Computed values

r²SCAN gives Na7LiTe4 [P-43m] a mh* (harmonic average over directions) of 0.722 m_0 and a formation energy referenced to the Fm-3m phases of Li2Te and Na2Te of 15.22 meV/atom.
r²SCAN gives Na4IrO4 [C2/m] (remark: doubtful) a mh* (harmonic average over directions) of 2.935 m_0.
r²SCAN predicts that LiCaP [P-62m] has a mh* (harmonic average over directions) of 0.367 m_0.
HSE06 predicts that Rb3Al2GaBi3H3 [R3] has a mh* (harmonic average over directions) of 0.111 m_0 and a formation energy referenced to the P3m1 phases of RbGaBiH and RbAlBiH of 1.420 meV/atom.
rSCAN predicts that VMnAl2 [F-43m] has a mh* (harmonic average over directions) of 0.537 m_0.
LDA predicts that K2CdTiO4 [I-4] (remark: doubtful) has a mh* (harmonic average over directions) of 4.750 m_0.
LDA gives MoSeTe [R3m] a mh* (harmonic average over directions) of 1.168 m_0.
rev-vdW-DF2 gives SrPdF6 [R-3m] (remark: doubtful) a mh* (harmonic average over directions) of 4.766 m_0.
GGA-PBEsol gives CdHgZn2S4 [Cm] a mh* (harmonic average over directions) of 0.300 m_0, an isotropic shear modulus μ (Hill approximation) of 23.23 GPa, a Young's modulus (Voigt–Reuss–Hill average) of 62.58 GPa, a Poisson's ratio from the Hill-averaged bulk and shear moduli of 0.347 and an aggregate compressional wave velocity VP of 4.281 km s⁻¹.
N12 gives Sr2PdPtH8 [C2/m] a mh* (harmonic average over directions) of 0.828 m_0.
GGA-PBEsol gives rock-salt CsF [Fm-3m] (+2.25% biaxial strain in the (001) plane) a mh* (harmonic average over directions) of 1.747 m_0, an E_strain of 3.921 meV/atom and a mean in-plane normal stress in the tension-positive convention of 1.025 GPa.
r2SCAN+rVV10 predicts that SnGeSi4 [P3m1] (remark: doubtful: the gap is so narrow that the bands may be inverted) has a mh* (harmonic average over directions) of 0.173 m_0.
MS0 predicts that Ga4GeSb2Te [I-42m] (remark: doubtful: the gap is so narrow that the bands may be inverted) has a mh* (harmonic average over directions) of 0.042 m_0.
r²SCAN predicts that Ag2CrInO4 [C2/m] (remark: not the ground state; doubtful) has a mh* (harmonic average over directions) of 4.431 m_0.
GGA-PBEsol gives Lu2Al2GaN5 [R-3m] a mh* (harmonic average over directions) of 0.500 m_0, an isotropic shear modulus μ (Hill approximation) of 113.3 GPa, a Young's modulus (Voigt–Reuss–Hill average) of 288.8 GPa, a C11 of 403.6 GPa and a C12 of 138.5 GPa.
r2SCAN+SOC gives MgInAlTe4 [I-4] a mh* (harmonic average over directions) of 0.311 m_0.
N12 predicts that Rb2SiGeH6 [Pm] has a mh* (harmonic average over directions) of 1.079 m_0, an isotropic shear modulus μ (Hill approximation) of 6.78 GPa, a Young's modulus (Voigt–Reuss–Hill average) of 16.58 GPa, a highest Γ-point phonon frequency of the simulation cell of 1973 1/cm, a formation energy referenced to the P21/m phases of RbSiH3 and RbGeH3 of 0.161 meV/atom and a Poisson's ratio from the Hill-averaged bulk and shear moduli of 0.224.
LDA gives Sc3In3Ga2N8 [P2/m] (remark: doubtful) a mh* (harmonic average over directions) of 0.466 m_0.
r2SCAN-L predicts that CsScSe2 [R-3m] has a mh* (harmonic average over directions) of 0.449 m_0.
r²SCAN gives K2Li4PSb [Pmm2] a mh* (harmonic average over directions) of 0.426 m_0.
LDA gives SrCaS2 [R-3m] a mh* (harmonic average over directions) of 0.464 m_0.
GAM predicts that Cd2HgMg2S5 [R3m] has a mh* (harmonic average over directions) of 0.540 m_0.
LDA gives Ga2Al2B2Sb3P3 [C2] a mh* (harmonic average over directions) of 0.211 m_0.
LDA+U gives NaLi2VO4 [I-42m] (remark: doubtful) a mh* (harmonic average over directions) of 3.140 m_0.
r2SCAN+D3(BJ) predicts that HfTeS4 [C2/m] has a mh* (harmonic average over directions) of 0.272 m_0.
GGA-PBEsol gives In2AlGa3N6 [P1] a mh* (harmonic average over directions) of 0.333 m_0, an isotropic shear modulus μ (Hill approximation) of 85.61 GPa, a Young's modulus (Voigt–Reuss–Hill average) of 220.0 GPa, a Poisson's ratio from the Hill-averaged bulk and shear moduli of 0.285 and an empirically predicted hardness HV of 12.93 GPa.
optB86b-vdW gives Zn2Mg2SeTe3 [R3m] a mh* (harmonic average over directions) of 0.267 m_0.
r²SCAN predicts that BAl6P6As [R3m] has a mh* (harmonic average over directions) of 0.399 m_0.
r²SCAN predicts that GaNbF6 [Fm-3m] has a mh* (harmonic average over directions) of 0.980 m_0.
r2SCAN+D3(BJ) gives GaAsSiS [P3m1] a mh* (harmonic average over directions) of 0.385 m_0.
r²SCAN gives ZnSnO3 [C2/m] (remark: doubtful) a mh* (harmonic average over directions) of 2.459 m_0.
r²SCAN gives Ac4Se3SBr4 [I-42m] a mh* (harmonic average over directions) of 0.790 m_0, a highest Γ-point phonon frequency of the simulation cell of 226.5 1/cm and a formation energy referenced to the P4/nmm phases of AcSBr and AcSeBr of 3.608 meV/atom.